| formula | case | theory | remark | ¹¹⁵In NQCC (C_Q) [MHz] | electric-field-gradient (EFG) asymmetry η |
|---|---|---|---|---|---|
| underdense amorphous InGaZnO4 of density 4.75 g/cm³ | In atom (bonded to 5 O at 2.07 to 2.27 Å), quenched sample no. 3, free of defects | DFT-r2SCAN | such values missed their lab check, which had only other elements; a learned potential made the glass | -220 | 0.33 |